Computed values

Crystal & Case & Theory & Remark & O K-edge absorption threshold (taken at a cross-section of 0.25 Mb) [eV] & Center of mass of the O K-edge XAS spectrum between 528 and 548 eV [eV] & Position of the 1st of 3 absorption peaks at the O K edge [eV] & Energy of the 2nd of 3 peaks in the O K-edge XANES [eV] & O K-edge photoabsorption peak location (no. 3 of 3) [eV] \\
\hline
low-density amorphous InGaZnO$_4$ (5.53 g/cm³) & O atom (neighbours Ga at 1.89 Å (which has 5 O), Zn at 1.93 Å (4 O), Zn at 1.95 Å (4 O), Zn at 2.20 Å (5 O)), pristine structure from quench run 3, 1 eV line broadening, absolute energy scale set by the measured peak of ZnO & LAK with a full core hole on r2SCAN geometries & such values missed their lab check; a learned potential made the glass & 532.56 & 538.81 & 534.4 & 538.9 & 542.1 \\